Calculated properties

According to r²SCAN, the point defect Ir<sub>Co</sub> in PdCoGe<sub>4</sub> (space group R-3m) (1 out of 4) has a density of states within about 0.4 eV of the Fermi level of 0.334 states/eV per atom.
According to rev-vdW-DF2, the point defect V<sub>Pt</sub><sup>0</sup> (site 3 of 4) in Pt<sub>4</sub>SSe<sub>4</sub>Te<sub>3</sub> (space group Pm) (24-site supercell) has a density of states within about 0.4 eV of the Fermi level of 0.340 states/eV per atom.
At the N12-SX level, InAu<sub>3</sub> (space group Pm-3m) (remark: doubtful) shows a density of states within about 0.4 eV of the Fermi level of 0.286 states/eV per atom.
At the PBEsol+SOC level, the point defect Eu<sub>Ca</sub> in Zn<sub>3</sub>RuCa<sub>2</sub> (space group R-3m) (1 out of 8) shows a density of states within about 0.4 eV of the Fermi level of 0.664 states/eV per atom, a net spin moment of the cell of 6.981 μB, a largest spin moment on one atom of 6.457 μB and a largest orbital moment on one atom, in size of 0.425 μB.
At the GGA-PBEsol level, the point defect Au<sub>Pt</sub> (next to 4 Co, 4 Ni and 4 Pt) in Ni<sub>2</sub>Pt<sub>2</sub>Co (space group I4mm) (1 out of 10) shows a density of states within about 0.4 eV of the Fermi level of 1.346 states/eV per atom, a spin polarisation near the Fermi level of -46.57 %, a net spin moment of the cell of 18.11 μB and a largest spin moment on one atom of 1.855 μB.
At the GGA-PBEsol level, the point defect Ag<sub>In</sub> (site 1 of 3) in Sn<sub>3</sub>In<sub>5</sub> (space group P4/mmm) (1 out of 20) (remark: doubtful) shows a density of states within about 0.4 eV of the Fermi level of 0.458 states/eV per atom.
According to DFT-LDA, Bi<sub>4</sub>Rh<sub>15</sub>NiMg<sub>20</sub> (space group I4mm) has a density of states within about 0.4 eV of the Fermi level of 0.555 states/eV per atom.
At the HSE level, the point defect In<sub>Ga</sub> (8-fold site) in Ga<sub>2</sub>LaSr (space group P-1) (1 out of 16) shows a density of states within about 0.4 eV of the Fermi level of 0.524 states/eV per atom.
At the GGA-PBEsol level, the point defect V<sub>Pt</sub><sup>0</sup> (site 2 of 3) in Pd<sub>3</sub>Pt<sub>5</sub> (space group P4/mmm) (32-site supercell) shows a density of states within about 0.4 eV of the Fermi level of 1.493 states/eV per atom.
According to GGA-PBEsol, the point defect Ni<sub>Al</sub> in AlGa<sub>4</sub>Zn<sub>3</sub>Ca<sub>2</sub> (space group P-4m2) (1 out of 4) has a density of states within about 0.4 eV of the Fermi level of 0.337 states/eV per atom.
According to DFT-LDA, the point defect La<sub>U</sub> in Rh<sub>2</sub>UB<sub>2</sub>C (space group I4/mmm) (11.1% La-doped) has a density of states within about 0.4 eV of the Fermi level of 1.040 states/eV per atom, a spin polarisation near the Fermi level of 55.21 %, a net spin moment of the cell of 13.81 μB and a largest spin moment on one atom of 1.516 μB.
According to r²SCAN, Pd<sub>2</sub>PuSi<sub>2</sub> (space group Fmmm) has a density of states within about 0.4 eV of the Fermi level of 0.967 states/eV per atom and a largest spin moment on one atom of 4.975 μB.
According to rMS-RPBEl, the point defect In<sub>Sc</sub> (14-fold site) in Sc<sub>3</sub>Se (space group Pnma) (1 out of 24) has a density of states within about 0.4 eV of the Fermi level of 0.903 states/eV per atom.
According to GGA-PBEsol, Sn<sub>4</sub>TiHf<sub>7</sub> (space group C2/m) has a density of states within about 0.4 eV of the Fermi level of 0.695 states/eV per atom and an energy of mixing from Ti2Sn and Hf2Sn in the P63/mmc structure of 23.25 meV/atom.
At the DFT-LDA level, the point defect Co<sub>Ni</sub> in Al<sub>4</sub>NiY<sub>2</sub>Si<sub>2</sub> (space group C2/m) (1 out of 4) shows a density of states within about 0.4 eV of the Fermi level of 0.325 states/eV per atom.
At the HISS level, the Sc<sub>2</sub>TeS(11-20) surface (space group P6<sub>3</sub>/mmc) (7.6 Å thick) shows a density of states within about 0.4 eV of the Fermi level of 0.365 states/eV per atom.